Calculated properties

Task: estimate the r2SCAN+rVV10 result for Ta3WSe8 (Cm) (remark: the magnetic order is undecided).
Answer: net magnetic moment 0.08 μB per atom

Q: What does r2SCAN meta-GGA give for CaLu2ZrSeS5 (Cm)?
A: The net magnetic moment is 0.00 μB per atom.

Q: What does r2SCAN meta-GGA give for Be9Sc2N8 (P63/mmc)?
A: The bulk modulus is 216 GPa.

Q: What does r2SCAN+rVV10 give for Tl15Sr16AuBr32Cl16 (P1)?
A: The volume is 33.0 Å³ per atom.

Task: estimate the r2SCAN+rVV10 result for the (101) surface of RaAg2GeS4 (I222).
Answer: surface energy 0.60 J/m²

Task: estimate the r2SCAN meta-GGA result for YPu2 (P6/mmm).
Answer: largest atomic moment 5.46 μB, magnetisation 0.00 T, size of the spin polarisation at Fermi level 0.00 % and lead of parallel spins over the best other order -95.8 meV per magnetic atom

Q: What does r2SCAN meta-GGA give for YbRhGaGe (Pnma)?
A: The shear modulus is 38 GPa and the Young's modulus is 100 GPa.

Task: estimate the HSE06 hybrid DFT result for LiV2Mo2O8(AsO4) (P21/c).
Answer: computed band gap 2.54 eV

Q: What does r2SCAN meta-GGA give for K4CdAs2 (R-3m)?
A: The electronic permittivity by r2SCAN is 4.74.

Q: What does r2SCAN meta-GGA give for Rb3AlO3 (P-1)?
A: The formation energy is -2.10 eV per atom.

Q: What does r2SCAN meta-GGA give for V4Os (I4/m)?
A: The net magnetic moment is 0.00 μB per atom.

Q: What does r2SCAN+rVV10 give for SrPtO3 (Pnma)?
A: The density is 8.03 g/cm³, the energy above competing phases is 29 meV/atom and the cohesive energy is 5.07 eV/atom.

Task: estimate the r2SCAN meta-GGA result for RbK3Cu12Se8 (P-3m1).
Answer: volume 25.8 Å³ per atom

Q: What does r2SCAN meta-GGA give for a neutral vacancy on the Fe sublattice in FeNi3Pt2 (Cmmm)?
A: The change of the net moment by a vacancy is -3.67 μB.

Task: estimate the r2SCAN meta-GGA result for a (21-31) slab of MoNiP (P-62m) (without spin polarization).
Answer: surface energy 2.05 J/m²

Q: What does r2SCAN meta-GGA give for cobalt diselenide (CoSe2) (Pbcn)?
A: The largest atomic moment is 1.06 μB, the magnetisation is 0.22 T, the size of the spin polarisation at Fermi level is 97 % and the lead of parallel spins over the best other order is 52 meV per magnetic atom.

Task: estimate the RPA, on RPBE's structures result for the (001) surface of Ti4MoN5 (I4/m) (sites: 2).
Answer: adsorption energy of CO in the RPA -1.16 eV

Task: estimate the r2SCAN meta-GGA result for a (041) slab of Fe2GeB2 (Cmmm).
Answer: work function 4.58 eV

Q: What does r2SCAN+rVV10 give for Ta5Bi2Te2 (P4/mmm)?
A: The volume is 24.0 Å³ per atom.

Task: estimate the HSE06 hybrid DFT result for AcWN3 (P4mm).
Answer: net magnetic moment 0.00 μB per atom

Q: What does r2SCAN meta-GGA give for Nb4CN3 (P-6m2)?
A: The bulk modulus is 317 GPa.

Task: estimate the r2SCAN meta-GGA result for a (001) slab of Ni5PtZn2 (P-4m2).
Answer: surface energy 2.06 J/m²

Task: estimate the a learned potential, harmonic, on a structure that the potential relaxed and DFT didn't result for Ba2SrAs2 (P21/c).
Answer: lowest optical phonon at Γ (negative if imaginary) by a learned potential 25 cm⁻¹, highest phonon at Γ without the LO shift by a learned potential 169 cm⁻¹, lowest phonon among the waves that double the cell (negative if imaginary) by a learned potential 16 cm⁻¹, most imaginary phonon (negative, or 0 if there is none) by a learned potential 0 cm⁻¹, top of the phonon spectrum by a learned potential 187 cm⁻¹ and mean phonon frequency by a learned potential 101 cm⁻¹

Q: What does r2SCAN meta-GGA give for Be4HgPo3Te2 (P1)?
A: The computed band gap is 1.80 eV.